Simulation summary

When 3C-SiC in F-43m, no. 216 is calculated with WC, the energy difference ΔE with respect to the R3m phase is -0.63 meV atom⁻¹.